Simulation summary

Compound & Space group & System & measured & Method & Remark & Result \\
\hline
HfRh2Ga & I4/mmm & Pt substituting for Rh, 1 in 16 & - & HSE06 & - & substitutional energy 0.18 eV \\
CrIrAl$_2$ (110) surface & Fm$\bar{3}$m & 6.4 Å thick film & - & HSE06 & - & mean density of states in a window of roughly ±0.2 eV centred on E$_F$ 0.335 states/eV per atom; largest single-site spin moment (m$_{max}$) 3.754 μ_B \\
ZrNiSi & Imm2 & - & - & PBEsol & - & wavenumber of the lowest-lying optical phonon at the Brillouin zone centre (negative if imaginary) 106.6 cm⁻¹ \\
ordered Ga$_{0.75}$Al$_{0.25}$Sb$_{0.5}$As$_{0.5}$ & Amm2 & - & - & PBEsol & - & atomic volume 25.8 Å³/atom \\
SrIn$_2$I$_4$ & C2/m & - & - & r2SCAN & - & enthalpy of formation -1.26 eV per atom \\
ScZrTaO$_6$ (100) surface & P4$_2$nm & 4.8 Å thick film & - & PBEsol & - & surface energy γ 1.12 J/m^2 \\
Ag$_3$AuAl$_4$O$_8$ & Imm2 & - & - & SevenNet-l3i5 (machine-learned potential) & - & enthalpy of formation -1.95 eV per atom \\
KO$_3$I (100) surface & P2$_1$/m & 8.3 Å thick film & bulk KO3I (P1): optical gap = 4.02 eV (single crystal, 298 K, optical absorption edge) & PBEsol & - & calculated VBM–CBM gap 3.50 eV \\
Sn$_4$SeS$_4$ & I4/m & - & - & MACE-MPA-0 (machine-learned potential) & - & Debye temperature from elastic constants 209.5 K \\
CsCrTe$_2$ & C2/m & - & - & LDA & - & total magnetic moment per atom 0.75 Bohr magnetons per atom \\
ZrTaNbN & P4mm & - & - & vdW-DF & - & mean density of states in a window of roughly ±0.4 eV centred on E$_F$ 0.714 states/eV per atom \\
In$_5$Se$_8$ & I$\bar{4}$m2 & Sc substitutional on In (6-fold site), 1/10 substitution & - & HSE06 & doubtful: the average over energy may be far from the value at the Fermi level itself, and can even change the other way & mean density of states in a window of roughly ±0.4 eV centred on E$_F$ 0.607 states/eV per atom \\
Y$_5$CS$_5$ (010) surface & C2/m & 8.1 Å thick film & - & r2SCAN+SOC & - & mean density of states in a window of roughly ±0.2 eV centred on E$_F$ 0.325 states/eV per atom \\
CaHI & P4/nmm & two-dimensional crystal, thickness of 3 layers & - & HSE06+D3 & doubtful: the cell may not be fully relaxed & calculated VBM–CBM gap 4.45 eV \\
Al5Se8 & F-43m & (001) surface, 10.4 Å film & - & LDA & doubtful: it includes the strain energy of another functional's geometry & surface energy γ 0.31 J/m^2 \\
ordered Cd$_{0.875}$Zn$_{0.125}$S$_{0.875}$Te$_{0.125}$ & R3m & neutral vacant S site (site 6 of 7), 48-atom supercell, elemental reference states & - & r2SCAN & - & defect formation energy 3.06 eV \\
CaPtH4 & Immm & (100) surface, 9.6 Å film & - & HSE06 & - & ionisation energy 5.69 eV \\
Fe$_4$Co$_2$Pt$_5$Ni$_5$ & Amm2 & Pd substitutional on Pt (next to 2 Co, 4 Fe, 2 Ni and 4 Pt), 1/10 substitution & - & r2SCAN & - & unit cell dimension a 3.737 Å; lattice constant b 7.492 Å; lattice parameter c 14.39 Å; mean dopant–neighbour distance over the 12 closest atoms 2.655 Å; ΔV$_{atom}$/V$_{atom}$ -0.155 % \\
ordered In$_{0.2}$Al$_{0.8}$P$_{0.8}$Sb$_{0.2}$ & Imm2 & - & - & r2SCAN & - & orientationally averaged effective hole mass (harmonic average) 0.337 m0 \\
TaRh$_4$Al$_5$ (110) surface & P4/mmm & 8.3 Å thick film & - & HSE06 & - & electron work function 4.57 eV \\
Cd$_5$ZnTe$_6$ (10$\bar{1}$0) surface & P31m & 13.6 Å thick film & - & PBEsol & - & ionisation energy 5.27 eV \\
AgCu$_2$Al (100) surface & Pmmn & 4.3 Å thick film & - & r2SCAN+rVV10 & - & electron work function 4.54 eV \\
Ti13Ni2 & P-1 & - & - & PET-OMat-S (machine-learned potential) & without LO-TO splitting & highest Γ-point phonon frequency 276 cm⁻¹ \\
MgVGe & P4/nmm & (100) surface, 3.8 Å film & - & PBEsol & - & surface energy γ 1.61 J/m^2 \\